Calculated properties

InTh2Te6 [Immm] by r2SCAN+rVV10 => formation energy -1.0 eV/atom
K3HgI5 [Cmc2_1] by r2SCAN+rVV10 => formation energy -1.2 eV/atom